Simulation summary

Formula; Case; Functional; Mean internuclear distance r of the bonds taking part in the stretch [Å]
α-cristobalite SiO2(101) with a single-silanol density of 4.9 nm⁻²; "band of the O-H stretch of weakly hydrogen-bonded OH bonded to Si (the higher in wavenumber of 2 such; 3 modes per cell) at the reacting site before the step O-H* + HfCl4 → O-HfCl3* + HCl, 1.6 nm² cell"; DFT-PBEsol; 0.979